DFT results

Q: What does rev-vdW-DF2//r2SCAN+rVV10 give for the reaction Mo(cht)(CO)3 → C10H7MoO3* + H* (by C-H scission, on the surface's metal atoms; Mo(cht)(CO)3 = tricarbonyl(cycloheptatriene)molybdenum) at a full inhibitor layer of trimethoxy(propyl)silane (bound by Si(nPr)(OMe)3 → SiC5H13O2* + CH3O*; 1.7 per nm²) on clean TiN(100) surface (1.78 nm² cell) (remark: not checked against measurements; an unconfirmed saddle)?
A: The transition-state energy referenced to the reactants at infinite separation is 1.31 eV, the reaction barrier from the adsorbed state is 1.92 eV and the change in transition-state energy due to the inhibitor (inhibited − uninhibited, most favorable site on each) is 1.47 eV.

Task: estimate the optB88-vdW//r2SCAN+rVV10 result for the reaction AlMe2(OiPr) → C5H12AlO* + H* (by C-H scission; AlMe2(OiPr) = isopropoxodimethylaluminium) on Ru(0001) surface covered by disordered RuO2 with 3.8 OH/nm² (Ru native-oxide model) (1.57 nm² cell) (remark: r2SCAN+rVV10 missed its lab check on barriers; a structure isn't fully relaxed; its electronic state is in doubt; one patch of a glass that a learned potential made; other bonds change too; the reference surface relaxed to a lower form).
Answer: transition-state energy referenced to the reactants at infinite separation -0.89 eV

Task: estimate the HSE06-D3(BJ)//r2SCAN+rVV10 result for the reaction HfCl4 → HfCl3* + Cl* at a full inhibitor layer of butanethiol (bound by BuSH + OH* → C4H9S* + H2O; 5.8 per nm²) on hydroxylated hexagonal La2O3(0001), with 10.0 OH per nm² (1.20 nm² cell) (remark: not checked against measurements; an unconfirmed saddle; the inhibitors move aside, over an unknown barrier; the slab has a lower form; the surface has many forms, and lower ones may exist).
Answer: transition-state energy referenced to the reactants at infinite separation 1.47 eV, reaction barrier from the adsorbed state 1.89 eV and change in transition-state energy due to the inhibitor (inhibited − uninhibited, most favorable site on each) 5.03 eV

Q: What does optB88-vdW//r2SCAN+rVV10 give for the reaction [C5H4N]* + Ru(PhEt)(Et-chd) → [C5H4N]Ru(PhEt)* + Et-chd (Ru(PhEt)(Et-chd) = (1-ethyl-1,4-cyclohexadiene)(ethylbenzene)ruthenium) at a full inhibitor layer of pyridine (bound by pyridine → C5H4N* + ½ H2; 4.7 per nm²) on clean (111) facet of Cu (1.48 nm² cell) (remark: not checked against measurements; a surface atom is drawn up, over an unknown barrier; from a constrained structure, not a true saddle)?
A: The transition-state energy referenced to the reactants at infinite separation is 2.40 eV and the reaction barrier from the adsorbed state is 3.30 eV.

Q: What does HSE06-D3(BJ)//r2SCAN+rVV10 give for the reaction O-[C6H11]* + Ru(EtCp)2 → O-Ru(EtCp)* + [C6H11]EtCp (Ru(EtCp)2 = bis(ethylcyclopentadienyl)ruthenium) at a full inhibitor layer of 3-hexyne (bound by hexyne + H* → C6H11*; 2.8 per nm²) on wurtzite CoO(0001) with 5.7 bridging OH per nm² (a model of cobalt's native oxide) (1.40 nm² cell) (remark: not checked against measurements; from a constrained structure, not a true saddle)?
A: The transition-state energy referenced to the reactants at infinite separation is 6.33 eV and the reaction barrier from the adsorbed state is 6.99 eV.

Q: What does r2SCAN+rVV10 give for the reaction Hf(NMe2)4 → Hf(NMe2)3* + NMe2* (Hf(NMe2)4 = tetrakis(dimethylamido)hafnium) at a full inhibitor layer of butanethiol (bound by BuSH → C4H9S* + ½ H2; 6.5 per nm²) on clean NiAl(110) surface (0.92 nm² cell) (remark: not checked against measurements; a surface atom is drawn up, over an unknown barrier; an inhibitor lifts off the surface, over an unknown barrier; an unconfirmed saddle; includes a rearrangement of the surface)?
A: The transition-state energy referenced to the reactants at infinite separation is 1.69 eV and the change in transition-state energy due to the inhibitor (inhibited − uninhibited, most favorable site on each) is 3.44 eV.

Q: What does ωB97M-V//r2SCAN+rVV10 give for the reaction Hf(NMe2)4 → HfC8H24N4(H)* (in which the surface's O-H bond parts, with what it took from the surface in brackets; Hf(NMe2)4 = tetrakis(dimethylamido)hafnium) at a full inhibitor layer of 1,2-ethanedithiol (bound by ethanedithiol + OH* → C2H5S2* + H2O; 3.3 per nm²) on amorphous HfO2 with 6.7 OH per nm² (1.19 nm² cell) (remark: not checked against measurements; one patch of a glass that a learned potential made)?
A: The transition-state energy referenced to the reactants at infinite separation is -0.37 eV and the reaction barrier from the adsorbed state is 0.64 eV.

Task: estimate the rev-vdW-DF2//r2SCAN+rVV10 result for the reaction TaCl5 → TaCl4* + Cl* at a full inhibitor layer of aniline (bound by aniline → C6H6N* + ½ H2; 2.7 per nm²), less one molecule per cell, on bare W(110) (1.48 nm² cell) (remark: not checked against measurements).
Answer: transition-state energy referenced to the reactants at infinite separation -2.78 eV, reaction barrier from the adsorbed state 0.57 eV and reaction energy to the adsorbed products, relative to the separated reactants -2.80 eV

Q: What does optB88-vdW//r2SCAN+rVV10 give for the reaction O-H* + Ru(tmm)(CO)3 → O-Ru(CO)3(tmm·H)* (Ru(tmm)(CO)3 = tricarbonyl(trimethylenemethane)ruthenium) at a full inhibitor layer of (dimethylamino)trimethylsilane (bound by SiMe3(NMe2) → SiC3H9* + C2H6N*; 0.7 per nm²) on amorphous SiO2 dried to 1.4 free OH per nm², with strained Si atoms exposed (1.45 nm² cell) (remark: not checked against measurements; one patch of a glass that a learned potential made; the slab has a lower form)?
A: The transition-state energy referenced to the reactants at infinite separation is 0.20 eV, the reaction barrier from the adsorbed state is 1.14 eV, the change in transition-state energy due to the inhibitor (inhibited − uninhibited, most favorable site on each) is 0.26 eV and the reaction energy to the adsorbed products, relative to the separated reactants is -1.00 eV.

Task: estimate the rev-vdW-DF2//r2SCAN+rVV10 result for the reaction Hf(NMe2)4 → C8H23HfN4* + H* (by C-H scission; Hf(NMe2)4 = tetrakis(dimethylamido)hafnium) at a full inhibitor layer of (dimethylamino)trimethylsilane (bound by SiMe3(NMe2) → SiC5H14N* + H*; 2.7 per nm²), less one molecule per cell, on bare CoSi2(111), ending in a Si-Co-Si trilayer (1.10 nm² cell) (remark: not checked against measurements).
Answer: transition-state energy referenced to the reactants at infinite separation 0.60 eV, reaction barrier from the adsorbed state 1.69 eV, change in transition-state energy due to the inhibitor (inhibited − uninhibited, most favorable site on each) 2.52 eV and reaction energy to the adsorbed products, relative to the separated reactants -0.16 eV

Task: estimate the HSE06-D3(BJ)//r2SCAN+rVV10 result for the reaction Mo(NMe2)3* + H2 → MoH(NMe2)2* + HNMe2 on amorphous MoO3 with 4.1 OH per nm² (a model of molybdenum's native oxide), carrying the product of O-H* + Mo(NMe2)4 → O-Mo(NMe2)3* + HNMe2 (1.46 nm² cell) (remark: not checked against measurements; a spin crossing wasn't calculated; its electronic state is in doubt; one patch of a glass that a learned potential made; the precursor's own reaction is doubtful).
Answer: transition-state energy referenced to the reactants at infinite separation 0.72 eV

Task: estimate the optB88-vdW//r2SCAN+rVV10 result for the reaction Ru(EtCp)2 → C14H17Ru* + H* (by C-H scission, and then H2O leaves to the gas; Ru(EtCp)2 = bis(ethylcyclopentadienyl)ruthenium) at a full inhibitor layer of 3-hexyne (bound by hexyne + H* → C6H11*; 2.8 per nm²) on Cu2O(100) with 5.6 bridging OH per nm² (a model of copper's native oxide) (1.43 nm² cell) (remark: not checked against measurements; from a constrained structure, not a true saddle; the highest top is that of the by-product's leaving).
Answer: transition-state energy referenced to the reactants at infinite separation 1.56 eV, reaction barrier from the adsorbed state 2.50 eV and energy of an earlier top, at which the bonds change (relative to the separated reactants) 1.34 eV

Task: estimate the rev-vdW-DF2//r2SCAN+rVV10 result for the reaction C5H9O2* + H2 → tBuCOOH + H* at a full inhibitor layer of pivalic acid (bound by tBuCOOH → C5H9O2* + ½ H2; 3.8 per nm²) on bare Ru(0001) (1.57 nm² cell) (remark: r2SCAN+rVV10 missed its lab check on layers' densities and losses).
Answer: transition-state energy referenced to the reactants at infinite separation 0.19 eV, reaction energy to the adsorbed products, relative to the separated reactants -0.24 eV, ΔE, separated reactants → separated products 0.61 eV and E_des of the gaseous product 0.84 eV

Q: What does optB88-vdW//r2SCAN+rVV10 give for the reaction O-H* + GaCl3 → O-GaCl2* + HCl at a full inhibitor layer of aniline (bound by aniline + OH* → C6H6N* + H2O; 4.5 per nm²) on amorphous Al2O3 with 7.2 OH/nm² (1.11 nm² cell) (remark: not checked against measurements; one patch of a glass that a learned potential made; the slab has a lower form; the top may be a constrained point on the way into the layer)?
A: The transition-state energy referenced to the reactants at infinite separation is 0.93 eV and the change in transition-state energy due to the inhibitor (inhibited − uninhibited, most favorable site on each) is 1.73 eV.

Task: estimate the HSE06-D3(BJ)//r2SCAN+rVV10 result for the reaction [C2H4S2]H* + Ru(EtCp)2 → [C2H4S2]Ru(EtCp)* + EtCpH (Ru(EtCp)2 = bis(ethylcyclopentadienyl)ruthenium) at a full inhibitor layer of 1,2-ethanedithiol (bound by ethanedithiol + NH2* → C2H5S2* + NH3; 3.4 per nm²), less one molecule per cell, on a-Si3N4 surface bearing 4.3 NH2 groups and 4.3 NH groups per nm² (1.16 nm² cell) (remark: not checked against measurements; a lower path may exist; its edge-sharing tetrahedra may be unusually reactive; one patch of a glass that a learned potential made; the reference layer relaxed to a lower form; the slab has a lower form).
Answer: transition-state energy referenced to the reactants at infinite separation 0.94 eV and reaction barrier from the adsorbed state 1.88 eV

Task: estimate the optB88-vdW//r2SCAN+rVV10 result for the reaction MoCl5 → MoCl4* + Cl* on uncovered cubic TaN(100) in a distorted form (1.54 nm² cell) (remark: r2SCAN+rVV10 missed its lab check on barriers; a structure isn't fully relaxed; from a constrained structure, not a true saddle; its electronic state is in doubt; the ideal slab's distortion is peculiar to this cell).
Answer: transition-state energy referenced to the reactants at infinite separation -6.74 eV

Q: What does rev-vdW-DF2//r2SCAN+rVV10 give for the reaction HfCp2Me2 → HfC6H8* + C5H5* + CH3* (in which further bonds part too; HfCp2Me2 = bis(cyclopentadienyl)dimethylhafnium) on clean (110) facet of Mo (1.12 nm² cell) (remark: r2SCAN+rVV10 missed its lab check on barriers; a higher saddle may lie on the way; other bonds change too; the saddle covers only part of the step)?
A: The transition-state energy referenced to the reactants at infinite separation is -1.72 eV and the highest barrier measured from an on-path minimum is 0.31 eV.

Task: estimate the r2SCAN+rVV10 result for the reaction [C6H5N]H* + Hf(NMe2)4 → [C6H5N]Hf(NMe2)3* + HNMe2 (Hf(NMe2)4 = tetrakis(dimethylamido)hafnium) at a full inhibitor layer of aniline (bound by aniline → C6H6N* + H*; 2.7 per nm²), less one molecule per cell, on pristine NiSi(010) in the Pnma setting, where b is the smallest lattice parameter (1.13 nm² cell) (remark: not checked against measurements; the slab has a lower form).
Answer: transition-state energy referenced to the reactants at infinite separation -0.60 eV, reaction barrier from the adsorbed state 0.56 eV, reaction energy to the adsorbed products, relative to the separated reactants -1.53 eV and ΔE, separated reactants → separated products -1.77 eV

Task: estimate the rev-vdW-DF2//r2SCAN+rVV10 result for the reaction Hf(NMe2)4 → Hf(NMe2)3* + NMe2* (Hf(NMe2)4 = tetrakis(dimethylamido)hafnium) at a full inhibitor layer of aniline (bound by aniline + OH* → C6H6N* + H2O; 4.9 per nm²) on wurtzite ZnO(0001) surface hydroxylated with 5.6 OH/nm² at bridging sites (1.44 nm² cell) (remark: not checked against measurements; from a constrained structure, not a true saddle; the polar slab has an unscreened field).
Answer: transition-state energy referenced to the reactants at infinite separation 7.64 eV, reaction barrier from the adsorbed state 8.23 eV and change in transition-state energy due to the inhibitor (inhibited − uninhibited, most favorable site on each) 10.14 eV

Task: estimate the optB88-vdW//r2SCAN+rVV10 result for the reaction [C4H9S]* + MoCl5 → Cl* + [C4H9S]MoCl4 at a full inhibitor layer of butanethiol (bound by BuSH → C4H9S* + ½ H2; 7.0 per nm²), less one molecule per cell, on bare Rh(111) (0.99 nm² cell) (remark: not checked against measurements; a higher saddle may lie on the way; a lower path may exist; from a constrained structure, not a true saddle; its electronic state is in doubt; r2SCAN+rVV10's magnetism here may be an artefact; the reference layer relaxed to a lower form; the true top may be higher).
Answer: transition-state energy referenced to the reactants at infinite separation 2.52 eV